Calculated properties

Rh3Sn (space group I4/mmm, tetragonal) / HSE / calculated band gap 0.00 eV
SrCa4CdSe6 (space group C2/m), -1.2% biaxial strain in the (010) plane / HSE / calculated band gap 2.93 eV